crystal	symmetry	method	remark	ΔE_mix vs. F4̄3m TaRuSb and F4̄3m NbRuSb [meV atom⁻¹]
tetragonal Ru₂NbTaSb₂	P4̄m2	WC	doubtful: it includes the strain energy of another functional's geometry	-1.404